Simulation summary

formula	case	theory	remark	mean H-Co ICOHP (added H bonded to 1 Co and 1 Si) [eV]	mean H-Co bond order ICOBI (added H bonded to 1 Co and 1 Si)	mean H-Si ICOHP (added H bonded to 1 Co and 1 Si) [eV]	mean H-Si bond order ICOBI (added H bonded to 1 Co and 1 Si)
initially bare CoSi2(111), ending in a Si-Co-Si trilayer, after adsorbing 8.2 H per nm²	cell area 1.10 nm²	r2SCAN+rVV10	from a provisional projection	-1.68	0.24	-3.64	0.47